Task: estimate the r2SCAN+rVV10 result for a free-standing (001) film of 6 cation layers cut from anatase (I41/amd) TiO2 (2×2 cell, with 3 HCl taken up on each face per 57 Å² cell) (remark: not checked against measurements; these methods wrongly put other TiO2 phases below rutile).
Answer: ΔE vs. bulk rutile (P42/mnm) + free HCl at 0 K 26.6 meV per cation and relative energy of the corresponding bulk phase (bulk rutile, P42/mnm, taken as zero) -4.3 meV per cation